Computed values

According to r²SCAN+U, MgFeF4 (Cmmm) (at 300 K) has a lattice thermal conductivity of 9.2 W m⁻¹ K⁻¹, a phonon thermal conductivity of the isotopically pure crystal of 9.2 W m⁻¹ K⁻¹, a κL at 100 nm grain size of 7.5 W m⁻¹ K⁻¹, a lattice contribution to the thermal diffusivity of 3.0 mm²/s, an isochoric volumetric heat capacity of 3.01 MJ/(m³ K) and an anharmonic linewidth/frequency (heat-capacity-weighted, %) of 2.4.
At the r2SCAN meta-GGA level, the lithium indium molybdenum oxide LiInMo2O8 (C2/c) (600 K) shows a lattice thermal conductivity of 2.2 W m⁻¹ K⁻¹, a phonon thermal conductivity of the isotopically pure crystal of 2.2 W m⁻¹ K⁻¹, a κL at 100 nm grain size of 2.0 W m⁻¹ K⁻¹, a lattice contribution to the thermal diffusivity of 0.66 mm²/s, an isochoric volumetric heat capacity of 3.31 MJ/(m³ K) and an anharmonic linewidth/frequency (heat-capacity-weighted, %) of 6.7.
According to r2SCAN meta-GGA, AgPtTeO6 (C2/c) (600 K) has a lattice thermal conductivity of 4.3 W m⁻¹ K⁻¹, a phonon thermal conductivity of the isotopically pure crystal of 4.3 W m⁻¹ K⁻¹, a κL at 100 nm grain size of 3.4 W m⁻¹ K⁻¹, a lattice contribution to the thermal diffusivity of 1.4 mm²/s, an isochoric volumetric heat capacity of 3.04 MJ/(m³ K) and an anharmonic linewidth/frequency (heat-capacity-weighted, %) of 2.2.
At the r2SCAN meta-GGA level, PtP2O6 (Pmna) (at 300 K) shows a lattice thermal conductivity of 19 W m⁻¹ K⁻¹, a phonon thermal conductivity of the isotopically pure crystal of 19 W m⁻¹ K⁻¹, a κL at 100 nm grain size of 10 W m⁻¹ K⁻¹, a lattice contribution to the thermal diffusivity of 10 mm²/s, an isochoric volumetric heat capacity of 1.88 MJ/(m³ K) and an anharmonic linewidth/frequency (heat-capacity-weighted, %) of 0.92.